Calculated properties

DD-PBE0 on r2SCAN geometries run on added Ni atom in a-Si₂N₂O, net charge -1, Fermi energy at midgap, cell average over ground-state sites (remark: not checked against measurements; a learned potential made the glass; the guest binds to a flaw of the glass in some cells; this method may prefer other sites) finished: formation energy with μ_Ni set to the energy of an isolated Ni atom = -1.40 eV
RPBE on r2SCAN geometries run on added Zn atom in a-W₃₆Si₁₄N₅₀, inserted into the largest voids, then relaxed, average over sites (remark: not checked against measurements; a learned potential made the glass) finished: E_sol vs. bulk Zn = 0.64 eV
r2SCAN on HSE06 geometries run on 4H-CSi, Si–O defect pair (Si_{C}–Oᵢ), 4H polytype, charge -1, spin 1/2, on the hexagonal site of C, about Cs symmetry, nucleus: C with 4 Si at 1.88 to 1.89 Å, 3.22 Å from the atom with the most spin (remark: this charge is never the stable one; in a test radical the isotropic part was over 25% off the all-electron value) finished: ¹³C isotropic hyperfine parameter a_iso = 34.6 MHz, b(¹³C) (where A∥ = a + 2b) = 4.34 MHz
r2SCAN+rVV10 run on GaN(10-10), with one F on each top Ga and one H on each top N, etch step *GaF + *NH + HF(g) + H2O(g) → *GaF-F + *NH-H + H2O(g) (HF splitting its H-F bond over GaF and NH, with H2O as the proton's relay), 0.99 nm² cell (remark: the saddle covers only a later part of the step) finished: outward dipole moment of the cell at the TS relative to the unreacted surface = 0.28 e Å
r²SCAN run on amorphous indium gallium zinc oxide with an atomic ratio of In:Ga:Zn = 2:1:1, In atom (bonded to 6 O; 3.87 Å from the defect) at an O vacancy with one H 2.1 Å away (charge -1; as H on metal; the missing O was bonded to 2 In and 1 Ga; the metals nearest to the vacant site are Ga at 1.5 Å, In at 1.7 Å, In at 2.3 Å, Ga at 3.8 Å and In at 3.9 Å) (remark: such values missed their lab check, which had only other elements; a learned potential made the glass; metals trap two of the electrons, and in HSE06 such forms are almost never as stable as charge +1) finished: C_Q (e²qQ/h) of ¹¹⁵In = 137 MHz, quadrupolar asymmetry = 0.40
B3LYP-D4/C-PCM run on first intermediate in the aqueous cleavage of the Si-H bond of Si(CH3)3-H (a cluster model of hydrogen-rich SiC or SiCO) by F⁻, 3 further explicit waters, etchant at 1 mol/L, associative path; at this point: adduct finished: Si-H bond distance (bond to the leaving group) = 1.603 Å, new Si–F bond length = 1.993 Å, ∠(new bond, bond to LG) = 174 deg
PBEsol ΔSCF on r2SCAN+rVV10 geometries run on a-HfO₂ (6.7 F/nm²), Cl atom (bonded to Al, and to Hf of the surface; one of 2 alike) of intact adsorbed AlCl3, adsorbate coverage of 0.84 per nm² (remark: its lab check passed, but had no case like this; one small patch, and a learned potential made the glass; the surface is metastable, as it has a lower form) finished: Cl 2p3/2 BE (vs. E_vac of the adsorbate-free surface, one-point calibration to experiment) = 205.86 eV
r2SCAN+rVV10 run on amorphous HfSiO4, reaction Si-O + CH3OH → Si-OCH3 + H-O of one molecule with one Si-O bond, at one 1.63 Å bond picked as typical, with the attacked Si bonded to 4 O, and the leaving O to 1 Si and 1 Hf at an angle of 137° to the bond, at the transition state (remark: a learned potential made the glass; other bonds change too; the highest of 2 saddles; the attacked bond doesn't fully break; a higher saddle may lie on the way) finished: ν_imag (rest of the glass frozen) = 129 1/cm, r(Si_attacked–O_leaving) = 1.71 Å, Si–O_mol distance at the attacked Si = 2.79 Å, O(molecule)–H(transferred) distance = 2.98 Å, r(leaving O···transferred H) = 1.01 Å